Calculated properties

- CH3CH2I adsorbed on Ru(0001) precovered with 1,5-cyclooctadiene at 1.3 molecules per nm², 1.59 nm² cell, cod: 1,5-cyclooctadiene: RPBE//rev-vdW-DF2 (remark: the same calculation in rev-vdW-DF2 missed its lab check on clean surfaces) binding energy to the surface (negative if bound) -0.17 eV
- EtSH adsorbed on hydroxylated α-Al2O3(1-102), with 4.1 terminal OH and 4.1 bridging OH per nm², coverage 0.82 per nm², intact: ωB97M-V//r2SCAN+rVV10 (remark: not checked against measurements; at best metastable, as a reacted form is lower in r2SCAN+rVV10) ΔE_ads (negative means binding) -1.07 eV
- H2 on RuAl(100) with Al termination and an Cl precoverage of 5.6 per nm², supercell area of 1.07 nm²: optB88-vdW//rev-vdW-DF2 (remark: the same calculation in rev-vdW-DF2 missed its lab check on clean surfaces; the search may have missed a lower arrangement of the layer) binding energy to the surface (negative if bound) -0.20 eV, adsorption energy difference from the bare surface (positive if weaker) -0.14 eV
- CO2 on CO/Ir(211) at a precoverage of 7.3 CO/nm², supercell area of 1.09 nm²: optB88-vdW//rev-vdW-DF2 (remark: the same calculation in rev-vdW-DF2 missed its lab check on clean surfaces; the layer rearranges into a lower form than its reference) binding energy to the surface (negative if bound) -0.33 eV, adsorption energy difference from the bare surface (positive if weaker) 0.28 eV